Computed values

BiSb3SeTe5 in R3m
functional: r2SCAN+D4
remark: doubtful: it includes the strain energy of another functional's geometry
ΔEf: -0.17 eV atom⁻¹